DFT results

compound & space group & theory & result \\
\hline
InRuO4 & P21/c & HSE06 & calculated smallest valence-to-conduction band separation at the same k-point 1.90 eV \\
Cu$_4$FeAl$_3$O$_8$ & P-3m1, trigonal & r2SCAN+U & calculated band gap 1.3 eV \\
aluminum monoxycarbide & Pna2$_1$, orthorhombic & r2SCAN & B$_0$ 165 GPa \\
GdSc$_3$O$_6$ & Pc, monoclinic & r2SCAN & formation energy -3.8 eV per atom \\